Simulation summary

Crystal & Symmetry & Case & Functional & Remark & Result \\
\hline
Hg3In4S & Cmmm & - & r2SCAN+rVV10 & - & bulk modulus K 41 GPa \\
Li2ZnSiS4 & I-4 & - & r2SCAN+rVV10 & - & r2SCAN-BTE phonon thermal conductivity at room temperature, maximised over all directions 10.94 W/(m·K) \\
platinum sulfide (Pt$_{3}$S$_{2}$) & No. 155 & - & r²SCAN & - & density 12.63 g/cm3; ΔE vs. competing phases 390 meV atom⁻¹; cohesive energy (E$_{coh}$) 4.64 eV/atom; DOS at the Fermi level 0.40 per eV per atom \\
iron titanium oxide (Fe$_{2}$TiO$_{5}$) & No. 63 & - & r2SCAN+U & without LO-TO splitting & maximum zone-center phonon frequency (no LO-TO splitting) 784 cm⁻¹ \\
CsFNb$_{4}$O$_{5}$ & No. 123 & - & r²SCAN & - & 58.4 nm reflectivity calculated with time-dependent DFT 13.8 %; 30.4 nm reflectivity calculated with time-dependent DFT 2.55 %; TDDFT absorption depth at 58.4 nm 7.3 nm; TDDFT absorption depth at 30.4 nm 8.3 nm \\
Rh-Sn compound Rh$_{8}$Sn & No. 139 & - & r²SCAN & - & atomic volume 14.4 Å³/atom \\
Nb3Cu & P4/nmm & (110) surface & r²SCAN & - & γ$_{surf}$ 2.16 J/m² \\
yttrium bismuth oxide (YBiO$_{4}$) & No. 13 & - & r²SCAN & - & r2SCAN high-frequency relative permittivity 5.54 \\
niobium nickel silicide (Nb$_{2}$NiSi$_{2}$) & No. 71 & (110)-oriented surface, no spin & r²SCAN & - & vacuum work function 4.68 eV \\
rubidium tin arsenide (Rb$_{2}$SnAs$_{2}$) & No. 72 & - & r²SCAN & - & r2SCAN phonon thermal conductivity in the a direction at room temperature from Boltzmann transport theory 0.57 W/(m·K); BTE-calculated b-direction phonon thermal conductivity κ$_{ph}$ at room temperature in r2SCAN 0.49 W/(m·K); lattice thermal conductivity along [001] at room temperature obtained by solving the BTE with r2SCAN force constants 1.26 W/(m·K); MFP below which phonons contribute 50% of κ$_{lat}$ at room temperature (r²SCAN, BTE) 7.0 nm; directionally averaged lattice thermal conductivity κ$_{l}$ at room temperature for a monoisotopic composition (Peierls–Boltzmann equation, r2SCAN) 0.78 W/(m·K); Γ$_{4ph}$/Γ$_{total}$ of heat-carrying phonons at room temperature (r2SCAN, BTE) 16.6 % \\
SiSeS & P21/c & (100) surface & r2SCAN+rVV10 & - & ionisation energy 6.45 eV \\
Li-Pr-In compound LiPrIn$_{2}$ & No. 63 & - & r2SCAN+rVV10 & - & density 6.38 g/cm3; ΔE vs. competing phases -8 meV atom⁻¹; DOS at the Fermi level 0.27 per eV per atom \\
magnesium iron oxide (Mg$_{3}$Fe$_{2}$O$_{7}$) & No. 36 & - & r2SCAN+U & - & largest atom-resolved magnetic moment 3.31 μB; saturation magnetic polarisation J$_{s}$ 0.00 T; energy change from FM to the most stable non-FM ordering -14 meV per magnetic atom \\
magnesium niobium oxide (Mg$_{3}$Nb$_{2}$O$_{8}$) & No. 64 & - & PBE0 & - & computed minimum direct band gap 7.10 eV; density 4.12 g/cm3 \\
HoS & Fm-3m & - & anisotropic Eliashberg theory in PBEsol & - & T$_{c}$ (aniso. Eliashberg) 2.5 K \\
Se$_{2}$TeZn$_{3}$ & No. 9 & - & DD-r2SCANH with spin-orbit coupling & - & bandgap difference (lowest direct − fundamental, DD-r2SCANH) 0.00 eV \\
KPd5 & P6/mmm & - & Meep, on r2SCAN & - & 365 nm extinction ratio as a wire-grid polarizer 18.5 dB; wire-grid transmission for the passed polarisation at 365 nm 64 % \\
HfMoTc2 & Fm-3m & - & r²SCAN & - & density 12.25 g/cm3; ΔE vs. competing phases -15 meV atom⁻¹; cohesive energy (E$_{coh}$) 6.47 eV/atom; DOS at the Fermi level 0.35 per eV per atom \\
BaGa4O7 & C2/c & (111) surface & r²SCAN & perhaps lowered by a distortion & γ$_{surf}$ 1.06 J/m² \\
strontium copper oxide (SrCu$_{2}$O$_{2}$) & No. 141 & - & r2SCAN+rVV10 & - & shear modulus G 30 GPa; tensile modulus 82 GPa \\
titanium vanadium oxide (Ti$_{2}$VO$_{5}$) & No. 15 & (100)-oriented surface & r2SCAN+U & - & γ$_{surf}$ 1.29 J/m² \\
sodium barium oxide (NaBa$_{2}$O) & No. 67 & wavelength: 555, thickness: 200 & PBEsol & - & 555 nm reflectivity contrast between light polarizations 18 points \\
Sm6RuO12 & R-3 & - & r²SCAN & - & shear modulus G 64 GPa; tensile modulus 167 GPa \\
Hf-Au compound HfAu & No. 129 & (110)-oriented surface & r²SCAN & - & γ$_{surf}$ 1.63 J/m² \\